DFT results

1. gaseous CH3N(CH3)CHO, 10 Pa in 100 Pa N₂: unimolecular rate theory on ωB97M(2)//PBE0-D3(BJ) (remark: the same calculation in ωB97M-V missed its lab check on main-group rates; faster routes may be missing) log10 of the summed rate of all one-step unimolecular decomposition pathways in s⁻¹ at 100 °C -33.6, log10 of the summed rate of all one-step unimolecular decomposition pathways in s⁻¹ at 200 °C -23.5, log10 of the summed rate of all one-step unimolecular decomposition pathways in s⁻¹ at 300 °C -16.9, log10 of the summed rate of all one-step unimolecular decomposition pathways in s⁻¹ at 400 °C -12.2, T(k_tot = 0.01 s⁻¹) for one-step unimolecular decomposition 780 °C